| compound | space group | theory | result |
|---|---|---|---|
| KEuMo2O8 (potassium europium double molybdate) | P-1 | r2SCAN meta-GGA | hole effective density of states (Nv) at 300 K 4.1e+20 cm^-3; energy separation to the next valence band of the same spin 0.00 eV; absolute VBM↑–VBM↓ separation 0.08 eV |
| Pd7In2Ga2 | P-1 | r2SCAN meta-GGA | number of electrons in occupied 4s states per Ga atom 1.1; occupied Ga 4s band centre relative to EF -7.12 eV; number of electrons in occupied 4p states per Ga atom 2.0; occupied Ga 4p band centre relative to EF -3.90 eV |
| MnFe(BO3)2 | P-1 | r2SCAN+U | volume per atom 9.0 Å³/atom |
| TlMnBr4 | P-1 | r2SCAN+U+rVV10 | volume per atom 30.4 Å³/atom |
| NH4Co(HCO2)Cl2 | C2/c | r2SCAN+U+rVV10 | number of electrons in occupied 2p states per N atom 4.2; centroid of the occupied N 2p PDOS (E_VBM = 0) -7.57 eV; number of electrons in occupied 1s states per H atom 0.5; centroid of the occupied H 1s PDOS (E_VBM = 0) -7.37 eV; number of electrons in occupied 3d states per Co atom 7.2; centroid of the occupied Co 3d PDOS (E_VBM = 0) -2.58 eV |
| LaScPd2Ga2 | P-3m1 | r2SCAN meta-GGA | stiffness coefficient c11 172 GPa; stiffness coefficient c12 97.8 GPa; stiffness coefficient c13 59.0 GPa; stiffness coefficient c33 109 GPa; stiffness coefficient c44 5.2 GPa; stiffness coefficient c14 3.1 GPa |
| Tl3AgBe2F8 | P-3m1 | HSE06 hybrid DFT | theoretical Eg 4.98 eV |
| SrAu6Al | R-3m | r2SCAN meta-GGA | mean net atomic charge of Sr from Bader analysis 1.54 e; mean net atomic charge of Au from Bader analysis -0.60 e; mean net atomic charge of Al from Bader analysis 2.06 e |
| ScTa5C5 | C2/m | r2SCAN meta-GGA | theoretical Eg 0.00 eV |
| CeY3(BO3)4 | R32 | r2SCAN+U | electron density-of-states effective mass 23 m₀; conduction-band effective DOS at 300 K 2.8e+21 cm^-3; ΔE to next CB (same spin) 0.03 eV; energy of the opposite-spin conduction band minimum above the CBM 0.88 eV; mdh* 27 m₀; hole effective density of states (Nv) at 300 K 3.5e+21 cm^-3 |
| Li2PbSiSeS3 | Cm | r2SCAN meta-GGA | effective mass of electrons 0.49 m₀ |
| PbPuO4 | Pbcm | r2SCAN meta-GGA | electron density-of-states effective mass 6.7 m₀; conduction-band effective DOS at 300 K 4.4e+20 cm^-3; ΔE to next CB (same spin) 0.00 eV; energy of the opposite-spin conduction band minimum above the CBM 0.80 eV; effective mass (holes) 10 m₀; mdh* 9.4 m₀ |
| C10H14CuO4 | P21/c | r2SCAN+rVV10 | local magnetic moment on Cu 0.64 μ_B |
| Sr4Ca4Mg | I4/mmm | r2SCAN meta-GGA | maximum ρλ over the transport axes 23.0 ×10⁻¹⁶ Ω m² |
| MgAg4Au2 | P1 | r2SCAN meta-GGA | plasma frequency 6.75 eV; rms band velocity at the Fermi level 10.6 ×10⁵ m/s; ρ·λ 12.0 ×10⁻¹⁶ Ω m²; plasma frequency along the direction where it is lowest 6.36 eV; max. plasma freq. 7.03 eV; product of bulk resistivity and mean free path (ρ0λ) along the optimal axis 11.2 ×10⁻¹⁶ Ω m² |
| Ba4AgF10 | R-3m | r2SCAN meta-GGA | local magnetic moment on Ag 0.57 μ_B |
| InPS4 | P-1 | r2SCAN+rVV10 | P–S nearest-neighbor distance 2.02 angstrom; In–S nearest-neighbor distance 2.58 angstrom |
| C4H2Ag2O4 | P21/c | r2SCAN+rVV10 | E_hull 265 meV/atom; cohesive energy (E_coh) 4.96 eV/atom; crystal density 4.26 g/cc |
| Cs4CmO4 | C2/m | r2SCAN+rVV10 | electron density-of-states effective mass 10 m₀; conduction-band effective DOS at 300 K 8.1e+20 cm^-3; ΔE to next CB (same spin) 0.90 eV; effective mass (holes) 7.3 m₀; mdh* 7.7 m₀; hole effective density of states (Nv) at 300 K 5.4e+20 cm^-3 |
| Nb2Rh3Pt | Cmmm | r2SCAN meta-GGA | maximum ρλ over the transport axes 14.5 ×10⁻¹⁶ Ω m² |
| La2MgSn | Fm-3m | r2SCAN meta-GGA | unscreened intraband plasma energy 3.32 eV; lowest plasmon excitation energy 11.36 eV; αs (opaque sample) 44 %; daylight transmission at 10 nm thickness 23 %; mean imaginary dielectric constant ε₂ due to interband transitions at wavelengths of 800 to 2500 nm 32 |
| BaGdZn3GaO7 | P63mc | r2SCAN shifted to the HSE06 gap | refractive index in the long-wavelength limit 1.88; electronic contribution to the dielectric constant 3.54; refractive index n (λ = 589 nm) 1.92; birefringence in the long-wavelength limit 0.007; birefringence Δn at 589 nm 0.006; constringence 33 |
| Tl6Te3S | C2/m | r2SCAN+rVV10 | maximum ρλ over the transport axes 864 ×10⁻¹⁶ Ω m² |
| NbMnRuAl | F-43m | r2SCAN meta-GGA | stiffness coefficient c11 202 GPa; stiffness coefficient c12 142 GPa; stiffness coefficient c44 114 GPa |